Simulation summary

DFT-HSE06 run on rutile manganese difluoride (space group P42/mnm), gallium at the manganese position, on 1 of 8 sublattice sites (remark: doubtful) finished: calculated widest gap near the Fermi level = 1.956 eV [experiment: undoped MnF2 (rutile, P42/mnm): band gap 9.0 eV]
DFT-PBEsol run on Pd2GeSi (space group Pmn21) finished: energy of formation = -0.6 eV per atom
PBEsol+SOC run on Nb3MoCrN5 (space group P3m1) finished: density of states within about 0.4 eV of the Fermi level = 0.420 states/eV per atom
DFT-PBE run on LiGaSe2 (space group P-4m2), Cd substituting for Li, 1 in 8 (remark: doubtful: it includes the strain energy of another functional's geometry) finished: substitution energy = 1.9 eV